We ran r2SCAN+rVV10 on Nd2GeBr2 (P-3m1) (remark: 4f moments left out) and found that its net magnetization is 0.00 Bohr magnetons per atom. We ran r²SCAN on the (0001) surface plane of ScZr4Te8 (R-3m) and found that its γ_surf is 0.29 J m-2. We ran r2SCAN+rVV10 on Cu2SiTe2Se (Imm2) and found that its crystal density is 5.68 g/cc, its decomposition energy (negative if stable) is 65 meV atom⁻¹, its E_coh is 3.61 eV atom⁻¹ and its DOS at EF is 0.15 per eV per atom. We ran r²SCAN on SrPbTi2O6 (Amm2) and found that its mean atomic volume is 12.4 Å³/atom. When FeB-type MnB (Pnma) (gap: HSE06, wavelength: 193, period: 100, width: 30, height: 150) is calculated with r2SCAN, with independent particles, the film n at 193 nm is 1.92 and the k_film(193 nm) is 2.00. When SrMg2N2 (P-3m1) is calculated with HSE06, the calculated minimum direct band gap is 2.91 eV and the calculated Eg (with SOC) is 2.90 eV. When FeSi2 (Fm-3m) is calculated with r²SCAN, the maximum magnetic moment on an individual atom is 0.93 Bohr magnetons, the spontaneous magnetization is 0.00 T, the magnitude of the spin polarization at the Fermi level is 0.00 % and the E(lowest non-FM order) − E(FM) is -14 meV per magnetic atom. We ran HSE06 on AlF3 (P4/nmm) and found that its calculated minimum direct band gap is 10.03 eV. As measured, AlF3 (R-3c) has a band gap of 11.0 eV (approximate value).